Computed values

DFT (PBEsol) gives NiPd2Fe (P4/mmm) (remark: doubtful: the cell and its end members may not have kept one structure) a ΔE_mix vs. Pm-3m Ni3Fe and Pm-3m Pd3Fe of 28.62 meV per atom.